AgAuS4Y2 [Pm] was studied in r2SCAN, where its mean Ag–neighbor distance (5 nearest neighbors) equals 2.698 Å and its mean Au–neighbor distance (5 nearest neighbors) equals 2.712 Å.